amorphous In-Zn mixed oxide with a molar In-to-Zn ratio of 1:2, Zn atom (bonded to 5 O at 1.99 to 2.43 Å), pristine, quenched model 7 / HSE06 on r2SCAN geometries (remark: such values missed their lab check; a learned potential made the glass) / quadrupole coupling C_Q of ⁶⁷Zn: 19.1 MHz
Ge–Ge bond-breaking reaction between HF2⁻ and Ge(SiH3)2(OH)-GeH3, a cluster model for SiGe, in water, adduct-free direct pathway, 1 M etchant, 3 added explicit waters / ωB97M-V/SMD//B3LYP-D4 (remark: this method missed its lab check; ωB97M-V's barriers for Ge and SiGe are far above those from measured etch rates) / gas-phase electronic part of the Gibbs energy barrier at 25 °C: -1.4 kJ/mol / continuum solvation part of the Gibbs energy barrier at 25 °C: 72.0 kJ/mol / zero-point part of the Gibbs energy barrier at 25 °C: -1.5 kJ/mol / thermal enthalpy part of the Gibbs energy barrier at 25 °C: -1.2 kJ/mol